Relaxed structures from a DFT study of Sc on Ga's site next to interstitial Be in GaN (P63mc)

They can include metastable forms and reference structures, such as a clean host or a free molecule. Learned potentials proposed many of the starting structures, and made any amorphous part.

A periodic cell (BeGa77N78Sc, charge +2), relaxed in HSE06:
157
Lattice="11.1469 -2.7582 5.178 -1.5924 -8.2745 10.356 6.3697 -5.5163 -10.356" pbc="T T T"
N 7.947 -6.43 -8.409
Ga 6.359 -7.35 -7.777
N 12.747 -7.351 -5.829
N 6.356 -7.341 -5.827
N 9.551 -7.338 -5.84
N 4.778 -4.587 -5.814
Ga 11.151 -6.4 -5.286
Ga 6.324 -9.173 -5.198
Ga 4.766 -6.422 -5.181
Ga 7.947 -6.429 -5.197
Be 11.218 -8.238 -3.498
N 6.298 -9.142 -3.256
N 9.818 -9.047 -3.293
N 15.9 -9.178 -3.231
N 12.632 -9.094 -3.247
N 11.181 -6.584 -3.248
N 4.744 -6.412 -3.231
N 7.919 -6.421 -3.235
N 3.18 -3.674 -3.198
N 6.364 -3.681 -3.225
Sc 8.018 -10.079 -2.68
Ga 4.75 -10.108 -2.597
Ga 14.337 -10.105 -2.594
Ga 6.308 -7.331 -2.586
Ga 15.973 -7.342 -2.584
Ga 4.77 -4.587 -2.573
Ga 7.943 -4.577 -2.582
Ga 11.195 -10.282 -2.478
Ga 9.435 -7.238 -2.479
Ga 12.931 -7.246 -2.451
N 14.312 -10.101 -0.656
N 11.149 -4.624 -0.656
N 6.372 -12.87 -0.645
N 4.779 -10.109 -0.644
N 7.975 -10.106 -0.616
N 11.151 -10.129 -0.59
N 3.181 -7.353 -0.632
N 6.365 -7.351 -0.638
N 9.544 -7.348 -0.59
N 12.76 -7.343 -0.575
N 4.776 -4.595 -0.624
N 7.962 -4.602 -0.634
N 3.182 -1.838 -0.626
Ga 7.96 -11.956 0
Ga 11.147 -11.987 0.034
Ga 14.32 -11.952 -0.004
Ga 4.785 -11.946 -0.011
Ga 3.192 -9.191 -0.004
Ga 6.366 -9.192 0.003
Ga 9.549 -9.2 0.045
Ga 12.746 -9.196 0.04
Ga 4.77 -6.436 0.001
Ga 7.932 -6.425 0.035
Ga 11.148 -6.431 0.041
Ga 3.179 -3.678 0.004
Ga 6.37 -3.677 -0.001
Ga 9.557 -3.685 -0.005
Ga 1.59 -0.914 -0.005
Ga 14.366 -6.412 0.051
N 4.796 -11.943 1.943
N 14.312 -11.944 1.945
N 3.2 -9.182 1.947
N 4.78 -6.438 1.949
N 9.561 -3.681 1.946
N 9.554 -14.708 1.955
N 7.964 -11.952 1.952
N 11.145 -11.955 1.969
N 6.373 -9.19 1.953
N 9.558 -9.194 1.976
N 12.73 -9.191 1.97
N 1.586 -6.44 1.965
N 7.959 -6.438 1.971
N 11.142 -6.442 1.972
N 3.174 -3.682 1.967
N 6.377 -3.678 1.954
Ga 6.376 -12.867 2.584
Ga 9.551 -12.864 2.577
Ga 12.739 -12.874 2.59
Ga 4.787 -10.108 2.587
Ga 7.958 -10.115 2.589
Ga 11.146 -10.116 2.607
Ga 14.319 -10.112 2.598
Ga 3.191 -7.35 2.582
Ga 6.366 -7.36 2.594
Ga 9.552 -7.357 2.608
Ga 12.737 -7.355 2.609
Ga 1.576 -4.603 2.591
Ga 4.783 -4.604 2.553
Ga 7.975 -4.598 2.574
Ga 11.144 -4.602 2.599
Ga 3.172 -1.829 2.551
Ga 6.378 -1.834 2.557
N 14.337 -15.628 4.534
N 6.371 -12.871 4.539
N 9.558 -12.853 4.54
N 12.745 -12.871 4.541
N 1.596 -10.111 4.544
N 4.781 -10.116 4.539
N 7.963 -10.117 4.543
N 3.193 -7.361 4.533
N 6.37 -7.359 4.546
N 4.793 -4.606 4.518
N 7.983 -4.604 4.538
N 11.147 -4.599 4.549
N 11.149 -10.113 4.555
N 9.554 -7.357 4.556
N 12.736 -7.355 4.556
N 1.581 -4.601 4.585
Ga 3.193 -3.673 5.051
Ga 6.407 -3.692 5.069
Ga 12.758 -14.702 5.161
Ga 4.782 -11.948 5.179
Ga 7.955 -11.948 5.172
Ga 11.161 -11.947 5.173
Ga 3.194 -9.199 5.179
Ga 6.372 -9.202 5.175
Ga 9.552 -9.198 5.178
Ga 12.739 -9.192 5.187
Ga 1.588 -6.483 5.159
Ga 4.779 -6.45 5.162
Ga 7.962 -6.446 5.173
Ga 11.146 -6.436 5.186
Ga 9.568 -3.668 5.171
N 12.805 -14.672 7.121
N 7.974 -11.992 7.128
N 11.148 -11.977 7.127
N 3.19 -9.228 7.13
N 6.379 -9.22 7.129
N 9.546 -9.197 7.129
N 1.601 -6.521 7.103
N 4.777 -6.488 7.124
N 7.936 -6.413 7.127
N 11.136 -6.435 7.142
Ga 9.568 -12.876 7.762
Ga 12.771 -12.833 7.774
Ga 1.585 -10.114 7.779
Ga 4.781 -10.126 7.772
Ga 7.971 -10.133 7.766
Ga 11.136 -10.119 7.761
Ga -0.012 -7.377 7.76
Ga 3.177 -7.416 7.773
Ga 6.384 -7.398 7.77
Ga 9.54 -7.355 7.759
N 4.78 -10.115 9.723
N 7.966 -10.126 9.714
N 11.135 -10.127 9.708
N 3.187 -7.36 9.722
N 6.366 -7.362 9.717
N 9.536 -7.357 9.706
Ga 9.551 -9.196 10.35
Ga 11.146 -11.961 10.357
Ga 3.185 -9.201 10.355
Ga 6.377 -9.204 10.352
N 11.136 -11.971 12.305
N 6.376 -9.193 12.303
N 9.557 -9.19 12.301
Ga 7.968 -10.114 12.935

A periodic cell (BeGa77N78Sc, charge +2), relaxed in DD-r2SCAN (18.4% exact exchange):
157
Lattice="11.0986 -2.7462 5.1569 -1.5855 -8.2385 10.3138 6.342 -5.4924 -10.3138" pbc="T T T"
N 7.913 -6.401 -8.378
Ga 6.331 -7.316 -7.748
N 6.328 -7.307 -5.806
N 9.51 -7.304 -5.818
N 12.692 -7.318 -5.807
N 4.757 -4.566 -5.793
Ga 11.103 -6.367 -5.267
Ga 6.295 -9.131 -5.181
Ga 4.745 -6.393 -5.162
Ga 7.912 -6.399 -5.179
Be 11.173 -8.199 -3.486
N 9.778 -9.005 -3.284
N 6.264 -9.098 -3.248
N 12.583 -9.054 -3.237
N 15.832 -9.137 -3.221
N 11.134 -6.55 -3.237
N 4.722 -6.382 -3.221
N 7.885 -6.392 -3.225
N 3.166 -3.656 -3.187
N 6.337 -3.664 -3.215
Sc 7.981 -10.035 -2.676
Ga 4.727 -10.063 -2.589
Ga 14.274 -10.059 -2.587
Ga 6.279 -7.297 -2.578
Ga 15.904 -7.309 -2.577
Ga 4.749 -4.566 -2.564
Ga 7.909 -4.556 -2.574
Ga 11.147 -10.236 -2.472
Ga 9.394 -7.205 -2.472
Ga 12.877 -7.212 -2.443
N 14.25 -10.056 -0.656
N 11.101 -4.603 -0.656
N 6.344 -12.813 -0.645
N 4.758 -10.064 -0.645
N 7.94 -10.061 -0.613
N 11.103 -10.084 -0.591
N 3.167 -7.32 -0.633
N 6.338 -7.318 -0.638
N 9.503 -7.316 -0.591
N 12.705 -7.31 -0.575
N 4.755 -4.573 -0.623
N 7.928 -4.581 -0.635
N 3.169 -1.828 -0.625
Ga 4.764 -11.893 -0.014
Ga 7.926 -11.903 -0.002
Ga 11.098 -11.933 0.031
Ga 14.257 -11.898 -0.007
Ga 6.338 -9.151 0.001
Ga 9.508 -9.159 0.043
Ga 12.691 -9.155 0.037
Ga 3.178 -9.149 -0.006
Ga 4.749 -6.407 -0.002
Ga 7.898 -6.397 0.032
Ga 11.1 -6.402 0.038
Ga 14.304 -6.383 0.048
Ga 3.165 -3.661 0.002
Ga 6.342 -3.659 -0.004
Ga 9.516 -3.668 -0.007
Ga 1.583 -0.909 -0.007
N 9.513 -14.642 1.944
N 4.776 -11.89 1.932
N 7.93 -11.899 1.941
N 14.248 -11.89 1.934
N 3.187 -9.14 1.936
N 6.345 -9.149 1.943
N 4.76 -6.409 1.938
N 6.35 -3.661 1.943
N 9.52 -3.664 1.935
N 11.097 -11.901 1.958
N 9.517 -9.152 1.966
N 12.674 -9.15 1.959
N 1.579 -6.411 1.955
N 7.925 -6.409 1.96
N 11.094 -6.413 1.961
N 3.161 -3.665 1.957
Ga 4.762 -4.583 2.541
Ga 3.158 -1.82 2.539
Ga 6.351 -1.825 2.545
Ga 6.349 -12.81 2.571
Ga 9.509 -12.806 2.564
Ga 12.683 -12.817 2.577
Ga 4.766 -10.062 2.574
Ga 7.924 -10.069 2.576
Ga 11.098 -10.07 2.594
Ga 14.257 -10.067 2.585
Ga 3.178 -7.317 2.569
Ga 6.339 -7.326 2.581
Ga 9.51 -7.324 2.595
Ga 12.681 -7.322 2.597
Ga 1.569 -4.582 2.579
Ga 7.941 -4.577 2.561
Ga 11.095 -4.582 2.586
N 14.275 -15.559 4.512
N 6.343 -12.813 4.518
N 9.517 -12.794 4.518
N 12.689 -12.814 4.52
N 1.589 -10.066 4.523
N 4.76 -10.07 4.518
N 7.928 -10.071 4.521
N 11.101 -10.068 4.533
N 3.179 -7.328 4.512
N 6.343 -7.326 4.525
N 9.513 -7.324 4.534
N 12.681 -7.322 4.535
N 4.773 -4.584 4.497
N 7.95 -4.584 4.516
N 11.099 -4.578 4.528
N 1.574 -4.58 4.566
Ga 3.179 -3.657 5.028
Ga 6.382 -3.676 5.046
Ga 12.703 -14.637 5.138
Ga 7.92 -11.894 5.148
Ga 11.113 -11.893 5.15
Ga 1.58 -6.455 5.135
Ga 4.758 -6.42 5.138
Ga 7.928 -6.417 5.149
Ga 9.528 -3.651 5.147
Ga 4.762 -11.895 5.155
Ga 3.181 -9.157 5.156
Ga 6.344 -9.161 5.151
Ga 9.511 -9.157 5.154
Ga 12.684 -9.151 5.163
Ga 11.097 -6.407 5.163
N 12.751 -14.605 7.088
N 7.94 -11.939 7.095
N 11.1 -11.923 7.095
N 3.177 -9.187 7.098
N 6.351 -9.179 7.097
N 9.505 -9.156 7.097
N 1.594 -6.498 7.069
N 4.756 -6.458 7.092
N 7.901 -6.383 7.095
N 11.088 -6.405 7.111
Ga 9.527 -12.82 7.728
Ga 12.717 -12.775 7.74
Ga 1.578 -10.068 7.746
Ga 4.76 -10.081 7.738
Ga 7.936 -10.089 7.731
Ga 11.087 -10.074 7.726
Ga 3.163 -7.384 7.739
Ga 6.357 -7.365 7.736
Ga -0.013 -7.345 7.726
Ga 9.498 -7.322 7.724
N 4.759 -10.07 9.681
N 7.931 -10.081 9.672
N 11.085 -10.082 9.665
N 3.173 -7.327 9.679
N 6.338 -7.329 9.674
N 9.493 -7.324 9.663
Ga 11.097 -11.908 10.312
Ga 3.172 -9.159 10.311
Ga 6.349 -9.163 10.307
Ga 9.509 -9.155 10.305
N 9.515 -9.149 12.248
N 11.087 -11.918 12.252
N 6.349 -9.152 12.25
Ga 7.934 -10.069 12.879

A periodic cell (BeGa77N78Sc, charge +2), relaxed in r2SCAN:
157
Lattice="11.1433 -2.7573 5.1844 -1.5919 -8.2718 10.3687 6.3676 -5.5145 -10.3687" pbc="T T T"
N 7.944 -6.427 -8.424
Ga 6.357 -7.346 -7.788
N 9.547 -7.333 -5.851
N 6.354 -7.337 -5.838
N 12.744 -7.347 -5.84
N 4.777 -4.585 -5.825
Ga 11.148 -6.394 -5.293
Ga 6.322 -9.169 -5.206
Ga 4.764 -6.419 -5.188
Ga 7.944 -6.425 -5.206
Be 11.218 -8.232 -3.502
N 6.292 -9.137 -3.265
N 12.634 -9.091 -3.254
N 9.817 -9.042 -3.302
N 11.178 -6.575 -3.255
N 15.896 -9.174 -3.239
N 4.742 -6.408 -3.239
N 7.914 -6.416 -3.244
N 3.179 -3.671 -3.205
N 6.362 -3.678 -3.233
Sc 8.017 -10.073 -2.686
Ga 4.748 -10.104 -2.601
Ga 14.331 -10.099 -2.599
Ga 6.305 -7.328 -2.591
Ga 15.969 -7.339 -2.589
Ga 4.768 -4.584 -2.578
Ga 7.941 -4.573 -2.587
Ga 11.19 -10.28 -2.483
Ga 9.429 -7.234 -2.484
Ga 12.931 -7.24 -2.454
N 14.308 -10.097 -0.659
N 11.146 -4.621 -0.66
N 6.37 -12.865 -0.65
N 4.777 -10.105 -0.649
N 7.971 -10.102 -0.618
N 11.147 -10.125 -0.594
N 3.18 -7.349 -0.638
N 6.363 -7.347 -0.643
N 9.541 -7.345 -0.594
N 12.757 -7.339 -0.578
N 4.774 -4.592 -0.629
N 7.96 -4.599 -0.639
N 3.181 -1.836 -0.631
Ga 7.957 -11.951 -0.001
Ga 11.143 -11.983 0.033
Ga 4.783 -11.941 -0.013
Ga 14.315 -11.947 -0.005
Ga 3.191 -9.186 -0.005
Ga 6.364 -9.188 0.002
Ga 9.545 -9.196 0.043
Ga 12.742 -9.192 0.038
Ga 4.768 -6.433 -0.001
Ga 7.929 -6.422 0.034
Ga 11.144 -6.427 0.039
Ga 14.362 -6.408 0.05
Ga 3.178 -3.676 0.002
Ga 6.367 -3.674 -0.003
Ga 9.554 -3.682 -0.006
Ga 1.589 -0.913 -0.007
N 4.796 -11.938 1.942
N 14.307 -11.939 1.943
N 3.199 -9.177 1.946
N 4.779 -6.435 1.947
N 9.558 -3.679 1.944
N 9.551 -14.702 1.953
N 7.962 -11.947 1.951
N 11.142 -11.95 1.968
N 6.371 -9.186 1.952
N 9.555 -9.19 1.975
N 12.726 -9.187 1.968
N 1.585 -6.437 1.964
N 7.956 -6.435 1.969
N 11.139 -6.438 1.97
N 3.173 -3.68 1.965
N 6.375 -3.675 1.952
Ga 6.375 -12.862 2.586
Ga 9.547 -12.858 2.578
Ga 12.735 -12.868 2.592
Ga 4.785 -10.103 2.589
Ga 7.956 -10.11 2.591
Ga 11.142 -10.111 2.608
Ga 14.314 -10.108 2.599
Ga 6.364 -7.356 2.596
Ga 9.548 -7.354 2.609
Ga 12.732 -7.351 2.61
Ga 3.19 -7.346 2.584
Ga 1.576 -4.6 2.593
Ga 4.781 -4.601 2.555
Ga 7.972 -4.595 2.575
Ga 11.14 -4.6 2.6
Ga 3.171 -1.828 2.553
Ga 6.376 -1.832 2.559
N 14.333 -15.621 4.536
N 6.369 -12.865 4.541
N 12.741 -12.865 4.543
N 9.555 -12.846 4.541
N 1.596 -10.106 4.546
N 4.779 -10.111 4.541
N 7.96 -10.112 4.544
N 3.192 -7.357 4.535
N 6.369 -7.356 4.547
N 4.792 -4.604 4.519
N 7.982 -4.602 4.539
N 11.145 -10.109 4.556
N 9.551 -7.353 4.557
N 12.732 -7.351 4.558
N 1.58 -4.598 4.587
N 11.143 -4.596 4.55
Ga 3.191 -3.671 5.057
Ga 6.407 -3.69 5.075
Ga 12.754 -14.696 5.165
Ga 4.781 -11.943 5.184
Ga 7.952 -11.943 5.177
Ga 11.158 -11.941 5.178
Ga 3.194 -9.194 5.184
Ga 6.37 -9.198 5.18
Ga 9.549 -9.194 5.183
Ga 12.735 -9.188 5.191
Ga 1.587 -6.479 5.164
Ga 4.778 -6.446 5.166
Ga 7.959 -6.443 5.177
Ga 11.142 -6.433 5.19
Ga 9.566 -3.666 5.176
N 12.804 -14.663 7.125
N 7.972 -11.987 7.132
N 11.144 -11.971 7.132
N 3.189 -9.224 7.135
N 6.377 -9.216 7.133
N 9.543 -9.192 7.133
N 1.6 -6.521 7.107
N 4.775 -6.487 7.128
N 7.934 -6.41 7.132
N 11.133 -6.431 7.147
Ga 9.566 -12.872 7.77
Ga 12.768 -12.826 7.782
Ga 1.584 -10.109 7.787
Ga 4.779 -10.121 7.78
Ga 7.969 -10.129 7.774
Ga 11.132 -10.114 7.769
Ga -0.013 -7.373 7.768
Ga 3.175 -7.413 7.781
Ga 6.383 -7.395 7.778
Ga 9.537 -7.351 7.767
N 4.778 -10.111 9.731
N 7.963 -10.122 9.722
N 11.131 -10.122 9.716
N 3.185 -7.356 9.73
N 6.364 -7.358 9.725
N 9.532 -7.353 9.714
Ga 11.142 -11.955 10.368
Ga 3.184 -9.196 10.366
Ga 6.375 -9.2 10.363
Ga 9.547 -9.192 10.361
N 11.131 -11.965 12.317
N 6.374 -9.189 12.315
N 9.553 -9.186 12.312
Ga 7.965 -10.11 12.949
